Q: What does r²SCAN+U give for SrCoF5 in P21/c?
A: The largest atomic moment is 3.11 μB, the magnetisation is 0.00 T and the lead of parallel spins over the best other order is -30 meV per magnetic atom.

Q: What does r2SCAN meta-GGA give for CaCu5-type ThFe₅?
A: The largest atomic moment is 2.69 μB, the magnetisation is 1.48 T, the size of the spin polarisation at Fermi level is 59 % and the lead of parallel spins over the best other order is 132 meV per magnetic atom.

Task: estimate the r²SCAN+U result for CuMnVO₄ in Cmcm, #63.
Answer: largest atomic moment 4.20 μB, magnetisation 0.00 T and lead of parallel spins over the best other order -7 meV per magnetic atom

Q: What does r2SCAN meta-GGA give for Mn₅Ni₈Sn₃ in Pm3̄m, #221?
A: The largest atomic moment is 3.96 μB, the magnetisation is 1.26 T, the size of the spin polarisation at Fermi level is 43 % and the lead of parallel spins over the best other order is 40 meV per magnetic atom.

Q: What does r²SCAN+rVV10 give for Nd₂Sb in I4/mmm, #139 (remark: 4f moments left out)?
A: The largest atomic moment is 0.22 μB, the magnetisation is 0.09 T, the size of the spin polarisation at Fermi level is 33 % and the lead of parallel spins over the best other order is 6 meV per magnetic atom.

Task: estimate the r2SCAN meta-GGA result for LiFe6Ge6 in P6/mmm.
Answer: largest atomic moment 2.39 μB, magnetisation 0.00 T, size of the spin polarisation at Fermi level 0.00 % and lead of parallel spins over the best other order -37 meV per magnetic atom

Task: estimate the r²SCAN+U result for huntite-type lanthanum iron borate.
Answer: largest atomic moment 4.03 μB, magnetisation 0.00 T and lead of parallel spins over the best other order -18 meV per magnetic atom

Task: estimate the r²SCAN+U result for TlBa₂FeO₅ in Ima2, #46.
Answer: largest atomic moment 3.65 μB, magnetisation 0.00 T and lead of parallel spins over the best other order -154 meV per magnetic atom

Task: estimate the r²SCAN+U result for SrCaMn(PO4)2 in P-1.
Answer: largest atomic moment 4.14 μB, magnetisation 0.00 T and lead of parallel spins over the best other order -4 meV per magnetic atom

Task: estimate the r2SCAN meta-GGA result for YbAgSi in P6̄2m, #189 (remark: the magnetic order is undecided).
Answer: largest atomic moment 0.40 μB, magnetisation 0.09 T, size of the spin polarisation at Fermi level 73 % and lead of parallel spins over the best other order 0.0 meV per magnetic atom

Task: estimate the r2SCAN meta-GGA result for Cu₂MnTi₃Se₈ in R3̄m, #166.
Answer: largest atomic moment 4.05 μB, magnetisation 0.20 T, size of the spin polarisation at Fermi level 86 % and lead of parallel spins over the best other order 67 meV per magnetic atom

Q: What does r²SCAN+D4 give for NbTe2 in P63mc (remark: the magnetic order is undecided)?
A: The largest atomic moment is 0.64 μB, the magnetisation is 0.00 T, the size of the spin polarisation at Fermi level is 0.00 % and the lead of parallel spins over the best other order is 0.0 meV per magnetic atom.

Task: estimate the r2SCAN meta-GGA result for Ag2FeI4 in I-42m.
Answer: largest atomic moment 3.45 μB, magnetisation 0.00 T and lead of parallel spins over the best other order -3 meV per magnetic atom

Q: What does r2SCAN meta-GGA give for Sc₂HCl₂ in P3̄m1, #164 (remark: the magnetic order is undecided)?
A: The largest atomic moment is 0.12 μB, the magnetisation is 0.07 T and the size of the spin polarisation at Fermi level is 81 %.

Q: What does r²SCAN+U give for stranskiite (CuZn₂(AsO₄)₂)?
A: The largest atomic moment is 0.69 μB, the magnetisation is 0.00 T and the lead of parallel spins over the best other order is -1 meV per magnetic atom.

Q: What does r2SCAN meta-GGA give for Y₂RuO₆ in P2₁/c, #14?
A: The largest atomic moment is 1.01 μB, the magnetisation is 0.00 T and the lead of parallel spins over the best other order is -5 meV per magnetic atom.